We ran HSE on V3O2(BO3) (P21212) and found that its theoretical bandgap energy is 1.39 eV.
When the (211) surface of W3Ir2ZnC (Fd-3m) is calculated with GGA-PBEsol, the surface energy is 2.57 J m-2.
When the (310) surface of HgGa2O4 (C2/m) is calculated with r²SCAN, the surface energy is 0.81 J m-2.
We ran HSE on Cu4Si4As4SeS3 (R3m) and found that its V/N is 19.6 Å³ per atom.
When Ba2 F4 Te1 Zn1 (Amm2, No. 38) is calculated with r²SCAN, the V/N is 20.3 Å³ per atom.
When Cu1 Ga1 Mg1 Se4 Sr1 (I-4, No. 82) is calculated with r²SCAN, the V/N is 24.3 Å³ per atom.
We ran r2SCAN+rVV10, averaged at 300 K on In1 La3 O6 (Cmc21, No. 36) and found that its average hole effective mass is 4.08 m0.
When KLaF4 (I41/amd) is calculated with r²SCAN, the ΔEf is -4.00 eV atom⁻¹.
We ran r2SCAN+D4 on a (041) slab of S5 Ti1 (Cmcm, No. 63) and found that its surface energy is 0.23 J m-2.
We ran r²SCAN on Au13 Cu2 Ni1 (I4/mmm, No. 139) and found that its bulk modulus is 156 GPa.
When Al2 Ge1 N4 Zn1 (I-4, No. 82) (ion: Cu, by: interstitial, directions: 1) is calculated with a search for hops corrected in HSE06 (with a learned potential, which alone relaxed some or all structures), the HSE06-calculated migration energy Em of Cu_i along the easiest route is 1.35 eV.
When a neutral Cu vacancy in Cu3ZnAl2Si5AsP12 (I-4) is calculated with r²SCAN, the change in net magnetic moment per vacancy is 0.00 μ_B.